Calculated properties

Q: What does PBEsol give for Au₄C₆Se₃S₃ in P1?
A: The average distance from Se to the nearest atom is 1.921 Å.

Q: What does HSE06 give for PtNiF₂ in R3̄m?
A: The calculated band gap is 0.0 eV.

Q: What does rVV10 give for a sheet of MnGeCl₄ in C2/m (number of layers: 2)?
A: The cleavage energy is 0.3 J/m^2.

Q: What does HSE06 give for D0a TiCu₃(100) surface (8.5-Å-thick slab)?
A: The electronic density of states near the Fermi level (within about 0.2 eV) is 0.528 states/eV per atom.

Task: estimate the TASK result for a neutral O interstitial in SrGa2O4 in Ama2 (42-atom cell).
Answer: total spin magnetic moment of the cell 2 μB and largest single-site spin moment (m_max) 1.248 μB

Q: What does PBEsol give for In4AlPAs4 in I-4m2?
A: The Debye temperature from elastic wave velocities is 268.8 K.

Q: What does r²SCAN give for SrNiAs₂ in Cmcm?
A: The cell volume per atom is 20 Å³ per atom.

Task: estimate the PET-OMat-S (machine-learned potential) result for Na₅GaGe₂ in P2₁/m.
Answer: E_f -0.1 eV per atom